Simulation summary

a-SiO₂/largely crystalline HfO₂ with a layer of (Ca,Pb)Ox, Ca:Pb = 50:50 / r2SCAN with HSE06's opening (remark: a learned potential made the glass) / calculated slab band gap 4.182 eV